Computed values

According to r2SCANh, MnIn17Al18P36 [Pm] has a ρ_calc of 3.66 g/cm³ and a decomposition energy ΔE_d (compound minus competing phases) of 28 meV per atom.
According to r²SCAN, Y3Au3Sb4 [I-43d] has a ρ_calc of 9.18 g/cm³, a decomposition energy ΔE_d (compound minus competing phases) of -44 meV per atom and a cohesion energy of 4.21 eV atom⁻¹. Experiment gives Y3Au3Sb4 (I-43d) a density of 9.35 g/cm³ (directly measured density).